First-principles data

Task: estimate the r2SCAN+rVV10 result for La5Sb2Te2 (#64).
Answer: La 5d electron count per atom (filled states) 2.3, La 5d-band center vs. EF (occupied states) -2.18 eV, La 4f electron count per atom (filled states) 0.1, La 4f-band center vs. EF (occupied states) -1.92 eV, Sb 5s electron count per atom (filled states) 1.5 and Sb 5s-band center vs. EF (occupied states) -9.45 eV